Relaxed structures from a DFT study of S on Te's site at the perfect screw dislocation in ZnTe (F-43m)

They can include metastable forms and reference structures, such as a clean host or a free molecule. Learned potentials proposed many of the starting structures, and made any amorphous part.

The defect in the dipole's cell (STe287Zn288), relaxed in r2SCAN:
576
Lattice="22.9788 -21.1906 2.1604 22.2197 21.1906 -2.162 0 0 17.2967" pbc="T T T"
Zn 32.426 11.05 -1.021
Te 14.924 10.087 -0.854
Te 29.901 10.225 -0.778
Zn 14.916 7.439 -0.745
Zn 17.438 10.962 -0.665
Te 17.397 13.603 -0.681
Zn 27.385 14.599 -0.669
Te 19.932 6.582 -0.552
Te 27.427 6.687 -0.572
Zn 24.896 11.044 -0.619
Te 24.894 13.697 -0.575
Zn 22.418 7.503 -0.517
Te 22.407 10.146 -0.534
Zn 19.895 14.474 -0.546
Zn 19.954 3.938 -0.365
Zn 27.434 4.05 -0.388
Te 19.865 17.129 -0.419
Zn 22.333 18.073 -0.386
Te 24.962 3.139 -0.277
Te 22.242 20.717 -0.107
Te 22.618 -0.456 0.07
Zn 17.653 0.378 0.064
Zn 25.067 0.499 0.062
Te 15.21 -0.555 0.156
Te 30.021 -0.411 0.156
Zn 22.709 -3.101 0.349
Te 6.11 3.156 0.336
Te 27.747 -3.932 0.462
Zn 38.776 3.865 0.474
Zn 15.229 -3.172 0.56
Zn 30.262 -3.082 0.579
Zn 8.56 4.103 0.639
Te 36.289 2.943 0.703
Te 8.598 6.725 0.766
Te 32.826 -7.489 0.874
Zn 12.74 -6.671 0.961
Te 12.739 -4.039 0.968
Zn 33.723 7.495 0.987
Te 11.124 10.147 1.031
Zn 11.131 7.498 1.134
Te 33.706 10.144 1.089
Te 10.216 -7.491 1.247
Zn 35.35 -6.67 1.159
Te 35.344 -4.039 1.153
Zn 13.642 10.981 1.261
Te 13.696 2.948 1.42
Te 31.191 6.723 1.354
Zn 28.615 11.092 1.414
Zn 7.662 -3.083 1.54
Zn 31.156 4.101 1.48
Te 16.172 6.537 1.457
Te 18.721 10.093 1.524
Te 28.653 13.736 1.467
Zn 16.13 14.484 1.466
Zn 37.835 -3.176 1.561
Zn 16.182 3.876 1.649
Zn 18.661 7.448 1.59
Zn 26.159 7.558 1.586
Te 26.103 10.198 1.57
Te 21.16 13.592 1.622
Zn 23.624 14.555 1.607
Te 5.15 -3.939 1.659
Te 23.661 6.694 1.688
Te 21.238 3.074 1.837
Te 28.706 3.158 1.785
Zn 21.261 10.925 1.755
Te 23.602 17.201 1.751
Zn 23.693 4.038 1.864
Te 37.812 -0.559 1.966
Te 7.425 -0.413 1.963
Zn 40.257 0.368 2.057
Zn 2.477 0.468 2.066
Zn 13.823 0.317 2.218
Zn 21.364 0.436 2.201
Te 18.912 -0.503 2.253
Te 26.327 -0.415 2.257
Zn 28.766 0.544 2.262
Te 21.619 -18.138 2.446
Zn 24.089 -17.206 2.44
Zn 9.688 0.695 2.442
Te 23.979 -3.977 2.535
Zn 18.967 -3.146 2.541
Zn 4.842 4.041 2.512
Te 24.065 -14.561 2.627
Zn 26.464 -3.064 2.583
Te 40.083 2.996 2.572
Zn 19.035 -13.751 2.7
Zn 26.549 -13.642 2.694
Zn 21.521 -10.189 2.72
Te 21.517 -7.539 2.695
Zn 24.006 -6.627 2.685
Te 16.493 -4.063 2.713
Te 16.543 -14.661 2.827
Te 19.03 -11.1 2.793
Te 26.55 -10.996 2.753
Te 29.048 -7.446 2.817
Zn 16.502 -6.702 2.823
Te 31.572 -3.919 2.815
Te 9.871 3.255 2.831
Zn 29.047 -10.094 2.888
Zn 14.005 -10.211 3.02
Zn 31.563 -6.577 2.989
Te 34.244 -0.499 3.007
Zn 35.041 3.927 2.979
Te 14.001 -7.568 3.087
Te 34.991 6.579 3.091
Zn 11.498 -3.091 3.162
Zn 34.103 -3.091 3.283
Zn 32.434 11.049 3.294
Te 36.608 -7.568 3.357
Te 11.645 -0.5 3.438
Te 12.398 6.583 3.353
Zn 8.951 -6.582 3.456
Zn 12.444 3.93 3.466
Zn 29.913 7.58 3.541
Te 14.902 10.086 3.457
Te 29.912 10.218 3.529
Te 8.966 -3.924 3.63
Te 32.467 3.254 3.612
Zn 14.913 7.438 3.576
Zn 17.403 10.959 3.633
Te 17.394 13.607 3.635
Te 39.096 -4.069 3.732
Te 27.426 6.684 3.748
S 22.407 10.142 3.732
Zn 24.667 10.969 3.709
Te 24.857 13.639 3.746
Zn 27.358 14.56 3.657
Te 19.972 6.637 3.767
Zn 22.411 7.735 3.795
Zn 19.886 14.509 3.755
Zn 41.574 -3.164 3.905
Zn 3.866 -3.078 3.863
Te 17.503 3.028 3.874
Zn 27.44 4.049 3.933
Te 19.858 17.152 3.895
Zn 22.332 18.077 3.936
Zn 32.285 0.694 4
Te 24.973 3.123 4.029
Zn 19.98 3.976 3.961
Te 41.514 -0.521 4.193
Te 3.732 -0.432 4.19
Zn 36.42 0.313 4.232
Zn 43.966 0.419 4.245
Zn 6.168 0.538 4.182
Te 22.242 20.72 4.216
Te 22.619 -0.459 4.392
Zn 17.661 0.396 4.388
Zn 25.072 0.485 4.381
Te 15.217 -0.545 4.48
Te 30.022 -0.412 4.481
Te 25.357 -18.087 4.578
Zn 20.337 -17.262 4.645
Te 20.232 -4.025 4.715
Zn 22.709 -3.104 4.672
Te 6.11 3.153 4.66
Te 20.31 -14.614 4.837
Zn 22.796 -13.696 4.802
Te 27.748 -3.933 4.786
Zn 38.775 3.867 4.8
Te 27.815 -14.511 4.857
Te 22.79 -11.049 4.878
Zn 25.281 -10.137 4.907
Te 25.276 -7.488 4.862
Zn 20.252 -6.672 4.855
Zn 15.233 -3.164 4.883
Zn 30.262 -3.082 4.903
Zn 15.287 -13.757 5.029
Zn 17.767 -10.224 4.973
Te 17.764 -7.579 4.973
Zn 27.771 -6.587 4.951
Te 36.289 2.944 5.027
Zn 8.56 4.101 4.963
Zn 30.302 -13.606 5.064
Te 15.266 -11.107 5.148
Te 30.313 -10.968 5.076
Te 8.598 6.723 5.09
Te 32.825 -7.49 5.199
Zn 32.834 -10.139 5.31
Zn 12.742 -6.668 5.284
Te 12.742 -4.036 5.291
Zn 33.723 7.495 5.31
Te 11.125 10.146 5.356
Te 33.704 10.144 5.412
Zn 35.348 -6.669 5.484
Te 35.343 -4.038 5.478
Zn 11.131 7.497 5.458
Te 10.217 -7.492 5.569
Zn 13.644 10.981 5.586
Te 13.693 2.948 5.741
Te 31.19 6.723 5.678
Zn 21.254 10.921 5.696
Zn 28.613 11.089 5.696
Zn 31.155 4.101 5.805
Te 16.17 6.537 5.777
Te 18.712 10.092 5.783
Te 26.102 10.192 5.817
Te 28.654 13.734 5.788
Zn 16.13 14.485 5.781
Zn 37.833 -3.174 5.885
Zn 7.647 -3.099 5.865
Te 23.658 6.687 5.94
Zn 18.659 7.446 5.898
Zn 26.155 7.552 5.914
Te 21.161 13.587 5.88
Zn 23.623 14.554 5.915
Te 5.134 -3.967 5.983
Zn 16.178 3.875 5.97
Te 28.705 3.158 6.109
Zn 23.693 4.03 6.145
Te 23.6 17.2 6.072
Te 21.237 3.071 6.159
Te 37.811 -0.558 6.291
Te 7.417 -0.424 6.288
Zn 40.256 0.369 6.381
Zn 2.477 0.469 6.389
Zn 13.818 0.316 6.539
Zn 21.365 0.433 6.521
Te 18.912 -0.505 6.575
Te 26.328 -0.418 6.58
Zn 28.767 0.543 6.586
Te 21.619 -18.136 6.77
Zn 24.089 -17.205 6.764
Zn 9.679 0.688 6.766
Zn 4.842 4.041 6.835
Te 23.979 -3.978 6.858
Zn 18.968 -3.148 6.864
Zn 26.464 -3.066 6.907
Te 40.083 2.996 6.897
Te 24.065 -14.561 6.951
Zn 19.035 -13.751 7.024
Zn 26.549 -13.642 7.018
Zn 21.521 -10.189 7.045
Te 21.517 -7.54 7.019
Zn 24.005 -6.628 7.009
Te 16.492 -4.063 7.037
Te 19.029 -11.1 7.117
Te 26.551 -10.996 7.078
Te 29.048 -7.447 7.142
Zn 16.501 -6.702 7.146
Te 31.571 -3.919 7.14
Te 16.542 -14.66 7.152
Zn 29.047 -10.094 7.213
Te 9.869 3.25 7.154
Zn 14.004 -10.211 7.344
Zn 31.562 -6.577 7.314
Te 34.243 -0.499 7.333
Zn 35.04 3.927 7.304
Te 14 -7.568 7.41
Te 34.99 6.58 7.416
Zn 11.497 -3.091 7.483
Zn 34.102 -3.09 7.608
Zn 32.422 11.047 7.613
Te 36.608 -7.568 7.681
Te 12.399 6.582 7.676
Zn 8.95 -6.584 7.776
Te 11.641 -0.5 7.76
Zn 12.443 3.929 7.789
Te 14.925 10.087 7.772
Te 29.895 10.222 7.836
Te 32.466 3.255 7.938
Zn 14.915 7.438 7.899
Zn 29.91 7.584 7.862
Zn 17.437 10.964 7.935
Te 8.966 -3.925 7.952
Te 22.404 10.143 7.991
Zn 24.892 11.044 8.02
Te 17.397 13.606 7.951
Zn 27.385 14.597 7.981
Te 39.095 -4.069 8.056
Te 19.932 6.582 8.089
Te 27.424 6.683 8.069
Zn 22.42 7.501 8.123
Te 24.894 13.696 8.066
Zn 19.895 14.475 8.053
Zn 41.573 -3.163 8.23
Zn 3.864 -3.08 8.184
Te 17.481 3.003 8.197
Te 19.864 17.131 8.206
Zn 32.284 0.694 8.326
Te 24.962 3.128 8.337
Zn 19.954 3.937 8.286
Zn 27.432 4.045 8.254
Zn 22.331 18.074 8.258
Te 41.514 -0.52 8.519
Te 3.73 -0.432 8.512
Zn 6.165 0.538 8.506
Te 22.242 20.718 8.539
Zn 36.42 0.313 8.557
Zn 43.965 0.419 8.57
Te 22.618 -0.46 8.714
Zn 17.652 0.376 8.713
Zn 25.068 0.49 8.697
Te 15.208 -0.556 8.804
Te 30.02 -0.412 8.806
Te 25.357 -18.086 8.901
Zn 20.337 -17.262 8.969
Te 20.231 -4.026 9.038
Zn 22.709 -3.105 8.995
Te 6.109 3.154 8.983
Zn 22.796 -13.696 9.126
Te 27.748 -3.934 9.111
Zn 38.775 3.867 9.125
Te 20.31 -14.614 9.161
Te 27.816 -14.51 9.181
Te 22.79 -11.048 9.203
Zn 25.281 -10.137 9.231
Te 25.276 -7.488 9.186
Zn 20.252 -6.673 9.178
Zn 15.228 -3.173 9.207
Zn 30.262 -3.082 9.228
Zn 17.766 -10.225 9.297
Te 17.763 -7.579 9.296
Zn 27.771 -6.588 9.276
Zn 8.559 4.101 9.286
Zn 15.286 -13.757 9.354
Zn 30.302 -13.605 9.387
Te 30.314 -10.967 9.401
Te 36.288 2.944 9.352
Te 8.6 6.724 9.414
Te 15.264 -11.107 9.472
Te 32.826 -7.49 9.524
Zn 32.835 -10.14 9.635
Zn 12.738 -6.672 9.607
Te 12.737 -4.04 9.614
Zn 33.72 7.495 9.634
Te 11.133 10.146 9.677
Te 33.698 10.145 9.731
Zn 35.35 -6.67 9.808
Te 35.343 -4.039 9.803
Zn 11.133 7.497 9.781
Te 10.214 -7.494 9.891
Zn 13.656 10.978 9.902
Te 31.186 6.725 10
Zn 28.654 11.093 10.038
Te 13.689 2.945 10.066
Zn 31.151 4.103 10.128
Te 16.165 6.532 10.102
Te 18.661 10.087 10.133
Te 28.664 13.74 10.112
Zn 16.137 14.48 10.106
Zn 37.834 -3.176 10.21
Zn 7.661 -3.085 10.188
Zn 18.659 7.436 10.227
Zn 26.163 7.549 10.235
Te 26.159 10.194 10.175
Zn 21.151 10.995 10.18
Te 21.147 13.641 10.232
Zn 23.633 14.558 10.244
Te 5.149 -3.94 10.306
Zn 16.174 3.87 10.294
Te 23.679 6.636 10.3
Te 28.7 3.159 10.431
Te 23.604 17.207 10.397
Te 21.235 3.059 10.484
Zn 23.705 3.992 10.488
Te 37.81 -0.559 10.616
Te 7.423 -0.414 10.611
Zn 40.256 0.368 10.706
Zn 2.476 0.469 10.713
Zn 21.362 0.425 10.847
Te 18.909 -0.512 10.9
Te 26.324 -0.417 10.901
Zn 13.818 0.314 10.864
Zn 28.762 0.544 10.909
Te 21.619 -18.136 11.094
Zn 24.089 -17.204 11.088
Zn 9.685 0.695 11.089
Te 23.978 -3.978 11.182
Zn 18.966 -3.154 11.189
Zn 26.462 -3.064 11.23
Te 40.083 2.996 11.222
Zn 4.842 4.042 11.159
Te 24.066 -14.56 11.276
Zn 19.034 -13.751 11.349
Zn 26.549 -13.641 11.342
Te 21.516 -7.54 11.343
Zn 24.004 -6.628 11.333
Te 19.028 -11.1 11.442
Te 26.552 -10.995 11.402
Zn 21.52 -10.19 11.369
Te 16.49 -4.067 11.361
Te 16.541 -14.66 11.476
Zn 29.048 -10.094 11.538
Te 29.048 -7.446 11.468
Zn 16.499 -6.705 11.47
Te 31.571 -3.919 11.465
Te 9.869 3.255 11.479
Zn 31.564 -6.577 11.639
Zn 35.038 3.928 11.629
Zn 13.999 -10.212 11.666
Te 13.998 -7.57 11.734
Te 34.242 -0.499 11.659
Te 34.987 6.581 11.74
Zn 11.5 -3.09 11.809
Zn 34.102 -3.091 11.934
Zn 32.439 11.05 11.944
Te 36.614 -7.57 12.003
Te 12.397 6.581 12.002
Zn 8.957 -6.579 12.102
Te 11.642 -0.499 12.086
Zn 12.442 3.928 12.115
Te 14.903 10.083 12.107
Zn 14.913 7.434 12.226
Zn 29.915 7.585 12.19
Te 29.92 10.223 12.177
Te 8.97 -3.921 12.277
Te 32.463 3.257 12.261
Zn 17.404 10.962 12.283
Zn 24.894 11.052 12.349
Te 17.395 13.606 12.284
Zn 27.391 14.6 12.304
Te 39.1 -4.072 12.378
Te 19.93 6.578 12.417
Te 27.429 6.682 12.397
Te 22.404 10.145 12.377
Te 24.897 13.7 12.394
Zn 19.884 14.505 12.401
Zn 41.58 -3.173 12.544
Zn 3.868 -3.072 12.51
Te 17.481 3.001 12.52
Zn 22.413 7.499 12.452
Te 19.861 17.151 12.542
Zn 32.281 0.696 12.648
Zn 19.955 3.931 12.609
Zn 27.435 4.045 12.581
Zn 22.335 18.078 12.584
Te 24.97 3.113 12.678
Te 41.516 -0.527 12.839
Te 3.733 -0.426 12.837
Zn 6.169 0.542 12.83
Zn 36.42 0.311 12.882
Zn 43.966 0.418 12.893
Te 22.243 20.721 12.864
Te 22.618 -0.464 13.04
Zn 17.652 0.375 13.037
Zn 25.071 0.479 13.028
Te 15.209 -0.556 13.129
Te 30.017 -0.41 13.129
Te 25.357 -18.086 13.225
Zn 20.337 -17.262 13.293
Zn 22.707 -3.107 13.32
Te 6.11 3.157 13.308
Zn 22.796 -13.696 13.45
Te 20.23 -4.029 13.363
Te 27.745 -3.929 13.436
Zn 38.776 3.865 13.449
Te 20.31 -14.614 13.485
Te 27.817 -14.509 13.505
Te 22.79 -11.048 13.527
Te 25.275 -7.486 13.511
Zn 20.25 -6.675 13.503
Zn 15.23 -3.173 13.532
Zn 17.763 -10.226 13.621
Zn 25.281 -10.136 13.555
Te 17.761 -7.581 13.621
Zn 27.77 -6.584 13.6
Zn 30.26 -3.08 13.552
Zn 8.56 4.103 13.612
Zn 15.284 -13.757 13.679
Zn 30.304 -13.605 13.711
Te 30.319 -10.966 13.724
Te 36.288 2.943 13.676
Te 8.6 6.726 13.739
Te 15.261 -11.107 13.796
Te 32.83 -7.49 13.847
Zn 12.742 -6.67 13.933
Te 12.74 -4.038 13.939
Zn 32.843 -10.141 13.958
Zn 33.721 7.497 13.96
Te 11.131 10.146 14.008
Zn 35.355 -6.673 14.132
Te 35.347 -4.041 14.126
Zn 11.133 7.497 14.108
Te 33.702 10.146 14.066
Te 10.219 -7.491 14.217
Zn 13.654 10.978 14.244
Te 31.188 6.727 14.329
Te 13.69 2.945 14.391
Te 16.165 6.532 14.428
Zn 28.656 11.094 14.367
Te 28.665 13.741 14.438
Zn 16.136 14.479 14.438
Zn 37.839 -3.179 14.534
Zn 7.663 -3.082 14.513
Zn 31.152 4.104 14.455
Te 18.663 10.086 14.468
Te 26.161 10.195 14.504
Te 5.151 -3.938 14.631
Zn 16.175 3.87 14.618
Te 23.679 6.638 14.628
Zn 18.659 7.436 14.557
Zn 26.164 7.551 14.561
Zn 21.151 10.995 14.565
Te 21.147 13.641 14.566
Zn 23.632 14.558 14.574
Te 23.604 17.207 14.722
Te 21.236 3.06 14.809
Te 28.701 3.161 14.76
Zn 23.705 3.995 14.818
Te 37.813 -0.562 14.939
Te 7.425 -0.412 14.935
Zn 40.261 0.36 15.03
Zn 2.478 0.472 15.038
Te 18.91 -0.511 15.224
Te 26.323 -0.41 15.236
Zn 13.819 0.315 15.189
Zn 21.363 0.426 15.171
Zn 28.764 0.546 15.236
Te 21.619 -18.137 15.417
Zn 24.089 -17.205 15.411
Zn 9.687 0.697 15.414
Te 23.978 -3.976 15.508
Zn 18.966 -3.153 15.513
Te 40.084 2.99 15.545
Zn 4.842 4.043 15.484
Te 24.066 -14.56 15.599
Zn 26.461 -3.06 15.558
Zn 19.035 -13.752 15.673
Zn 26.549 -13.641 15.665
Te 26.552 -10.995 15.725
Zn 21.52 -10.189 15.693
Te 21.516 -7.539 15.668
Zn 24.004 -6.626 15.658
Te 16.491 -4.066 15.686
Te 16.542 -14.662 15.8
Te 19.028 -11.1 15.765
Te 29.049 -7.445 15.789
Zn 16.501 -6.704 15.795
Te 31.572 -3.919 15.787
Te 9.872 3.257 15.804
Zn 29.049 -10.093 15.859
Zn 14.002 -10.211 15.994
Zn 31.564 -6.577 15.961
Te 34.245 -0.5 15.98
Zn 35.04 3.927 15.951
Te 14 -7.569 16.06
Zn 11.501 -3.089 16.134
Te 34.99 6.58 16.064
Te 36.614 -7.571 16.332
Zn 34.104 -3.091 16.255
Te 12.4 6.583 16.327
Zn 8.958 -6.578 16.427
Te 11.642 -0.498 16.412
Zn 12.447 3.931 16.441
Zn 29.913 7.589 16.517
Te 8.971 -3.92 16.601
Te 32.466 3.254 16.584
Te 39.1 -4.074 16.707
Zn 3.868 -3.072 16.834
Te 17.482 3.003 16.845
Zn 41.58 -3.175 16.886
Zn 32.284 0.693 16.971
Te 41.517 -0.529 17.169
Te 3.733 -0.426 17.161
Zn 36.421 0.312 17.205
Zn 43.967 0.417 17.219
Zn 6.17 0.541 17.155
Te 25.357 -18.084 17.55
Zn 20.337 -17.264 17.617
Te 20.232 -4.024 17.689
Te 20.31 -14.615 17.809
Te 27.816 -14.509 17.829
Zn 22.796 -13.697 17.774
Te 25.276 -7.487 17.834
Zn 20.252 -6.671 17.828
Te 22.79 -11.049 17.85
Zn 17.767 -10.224 17.946
Zn 25.281 -10.137 17.878
Te 17.764 -7.579 17.946
Zn 27.771 -6.586 17.922
Zn 15.286 -13.757 18.002
Zn 30.302 -13.604 18.036
Te 30.313 -10.966 18.048
Te 15.266 -11.107 18.121
Zn 32.834 -10.139 18.281
